{"formula": "Mg4In8Sb3As", "sg": "Cm", "xc": "PET-OMat-S (machine-learned potential)", "remark": "doubtful: the cell and its end members may not have kept one structure", "mixing energy relative to MgIn2Sb and MgIn2As in the Cm structure [meV/atom]": 1.577}
{"formula": "As3In8Mg4Sb", "sg": "Cm", "xc": "PBEsol", "remark": "doubtful: the cell and its end members may not have kept one structure", "mixing energy relative to MgIn2Sb and MgIn2As in the Cm structure [meV/atom]": 3.431}